compound  symmetry  system  functional  remark  effective mass of electrons [m_0]
Ba2PbTe3  P-3m1  -2% biaxial strain in the (0001) plane  DFT (r2SCAN)  doubtful  0.46
Sc2Pb2O5  #12  -  DFT (r2SCAN)  -  0.80
CaAg2SnSe4  I-42m  -  PBEsol+D3  -  0.12
Li12As2BiP  Imm2  -3.6% uniaxial strain along [010]  DFT (r2SCAN)  -  0.29